Compound; Symmetry; Case; Method; Volume [Å³ per atom]
Pb3SnSTe3; P4/mmm; +1% biaxial strain in the (001) plane; DFT-PBEsol; 32